Within DFT (r2SCAN), Li2SrSiTe4 (#121) is found to have a r2SCAN Boltzmann-transport lattice thermal conductivity κ_l along the best-conducting direction at 300 K of 1.44 W m⁻¹ K⁻¹.
Within DFT (r2SCAN), MgHgSi2As4 (#82) is found to have a r2SCAN Boltzmann-transport lattice thermal conductivity κ_l along the best-conducting direction at 300 K of 3.85 W m⁻¹ K⁻¹ and a κ_L/κ_L,bulk for a grain size of 50 nm (r2SCAN, 300 K) of 46.6 %.